Calculated properties

Formula; Space group; System; Functional; Remark; Result
Ag2 Cu7; R-3, No. 148; -; PET-OMat-S (machine-learned potential); -; lowest optical phonon frequency at Γ (imaginary shown as negative) 74.52 cm⁻¹
Ba1 O1 Sb2 Sr3; I4mm, No. 107; -; r2SCAN; -; bulk modulus B0 40 GPa
Ti4Fe4CoIr3In4; P-43m; -; r2SCAN; doubtful; "density 10.30 g/cm³; nearest-neighbor distance averaged over all atoms 2.674 Å; a 6.243 Å; average distance between Ir and its 8 nearest neighbours 2.717 Å; average distance between Co and its 8 nearest neighbours 2.663 Å"
Cu1 H1 Li1 P1 S4; P1, No. 1; -; PBEsol; -; effective mass of electrons 0.66 m₀
BaRh2Zn2; I4/mmm; (100) surface, 4.5 Å film; r2SCAN; -; work function φ 3.40 eV
Au7 Ca3 Pd2; C2/m, No. 12; zirconium-on-calcium substitution (20-fold site), sublattice concentration 1/9; r2SCAN+SOC; -; D(E) averaged from about 0.4 eV below to about 0.4 eV above EF 0.445 states/eV per atom
Cu4 Pd5 V1 (110); P4/mmm, No. 123; 8.5 Å thick film; EV93; -; work function φ 4.18 eV
SnZrCl6; R-3; Sb substituting for Sn, 1 in 4; HSE06; -; "calculated widest DOS gap near the Fermi level EF 2.461 eV; calculated electronic gap between occupied and empty levels 0.000 eV; net spin magnetic moment per cell 1 μB; maximum site-projected spin moment 0.267 μB"
Al1 V3 (110); P4/mmm, No. 123; 10.8 Å thick film; HSE06; -; D(E) averaged from about 0.2 eV below to about 0.2 eV above EF 0.561 states/eV per atom
Rh2 Sn1 Y3 (110); P4/mmm, No. 123; 9.5 Å thick film; PBEsol; -; work function φ 3.58 eV
H1 Hf1 I1 Te1; R3m, No. 160; ultrathin sheet, 3 ML; LDA; doubtful; work function φ 2.66 eV
VW8; I4/mmm; -; PBEsol; -; "stiffness matrix element C33 533.1 GPa; stiffness matrix element C44 137.9 GPa; Poisson's ratio (Hill) 0.293; isotropic aggregate VP 5.275 km s⁻¹; isotropic aggregate VS 2.852 km s⁻¹; Debye temperature from elastic wave velocities 381.0 K"